Within PBE0, monoclinic O10 Sb2 Ta1 V1 (Cm) (remark: doubtful: it includes the strain energy of another functional's geometry) is found to have a mixing enthalpy with respect to Pm TaSbO<sub>5</sub> and Pm VSbO<sub>5</sub> of -5.600 meV atom⁻¹.